clean (100)-oriented TiN surface, MoCl5 adsorbed on a full inhibitor layer of bis(dimethylamino)dimethylsilane (bound by SiMe2(NMe2)2 → SiC4H12N* + C2H6N*; 1.1 per nm²), less one molecule per cell,, lateral cell area: 1.78 nm² / optB88-vdW//r²SCAN+rVV10 (remark: not checked against measurements) / molecular ΔE_ads (negative for binding) -6.16 eV